Computed values

SrPtGe3 (strontium platinum germanide) [I4mm], (100) surface plane by RPBE => adsorption energy of H by RPBE 0.005 eV, adsorption energy of CO by RPBE -0.63 eV, adsorption energy of H less that of CO by RPBE 0.64 eV
HgCd2O3 (mercury cadmium oxide) [C2/m] by r2SCAN meta-GGA => density 8.90 g/cm³, energy above competing phases 6 meV/atom, cohesive energy 2.84 eV/atom
Ba3In2P4 [C2/c] by r²SCAN+rVV10 => shear modulus 24 GPa, Young's modulus 61 GPa
Sr3MnTiO7 (strontium manganese titanium oxide) [Cmcm] by r²SCAN+U => bulk modulus 154 GPa
NiPd4 [I4/mmm] by r2SCAN meta-GGA => volume 14.2 Å³ per atom
ZnAl2GeN4 [Pmn21] by HSE06 hybrid DFT => calculated least direct gap 4.40 eV, calculated band gap with spin-orbit coupling 4.40 eV
HoMn6Ge6 (holmium manganese germanide) [P6/mmm] by r2SCAN meta-GGA => volume 14.5 Å³ per atom
Ag4Ir3V(SO4)8 [P-1] by r²SCANh (remark: the magnetic order is undecided) => largest atomic moment 1.57 μB, magnetisation 0.04 T
intermetallic TaMo [Cmmm] by r2SCAN meta-GGA => density 13.77 g/cm³, energy above competing phases 94 meV/atom, cohesive energy 6.90 eV/atom, states at Fermi level 0.70 per eV per atom
KCuHfTe3 (potassium copper hafnium telluride) [Cmcm] by the study of doping limits (r²SCAN+rVV10, against HSE06's band edges) => p-type doping limit above the valence-band top -0.75 eV, n-type doping limit below the conduction-band bottom 0.04 eV
Zr3PbC (zirconium lead carbide) [Pm-3m], (110) surface plane by r²SCAN+rVV10 => surface energy 1.81 J/m²
Bi2MgS4 (bismuth magnesium sulfide) [R-3m] by HSE06+D3 => calculated least direct gap 1.63 eV, calculated band gap with spin-orbit coupling 0.91 eV, density 6.00 g/cm³, energy above competing phases 61 meV/atom